* CaPdBi in F-43m, (110) surface: r2SCAN+rVV10 surface formation energy 0.91 J/m^2
* Nd2ZnTiO6 in P21/c, (11-2) surface: r²SCAN surface formation energy 1.25 J/m^2
* Y3In5 in Cmcm, (111) surface: GGA-PBE surface formation energy 0.81 J/m^2
* Li2PdSb in Fm-3m, (311) surface: r²SCAN surface formation energy 0.35 J/m^2
* Y5CuPb3 in P63/mcm, (10-11) surface: GGA-PBE surface formation energy 1.04 J/m^2
* ScVGe in I4/mmm, (001) surface: r²SCAN surface formation energy 1.00 J/m^2
* Th2TlC2Te2 in C2/m, (001) surface, another cut: r2SCAN+rVV10 surface formation energy 0.61 J/m^2
* γ''-NbNi3 in I4/mmm, (110) surface, no spin: r2SCAN+rVV10 surface formation energy 3.15 J/m^2
* YCl3 in Cmcm, (011) surface: r2SCAN+D4 surface formation energy 0.21 J/m^2
* Cs5C8 in R-3m, (0001) surface: r2SCAN+rVV10 surface formation energy 0.12 J/m^2
* beta-TaRu, (211) surface: GGA-PBE surface formation energy 2.04 J/m^2
* BaHo2PdO5 in P4/mbm, (110) surface: r²SCAN surface formation energy 1.53 J/m^2
* AcGaSi in Cmcm, (110) surface: r²SCAN surface formation energy 0.92 J/m^2
* PdBi in P6_3/mmc, (11-20) surface: GGA-PBE surface formation energy 0.66 J/m^2
* V6C2N in P-31m, (11-21) surface: r²SCAN surface formation energy 2.78 J/m^2
* Hf3Nb2Ga3 in P63/mcm, (11-22) surface: r²SCAN surface formation energy 2.22 J/m^2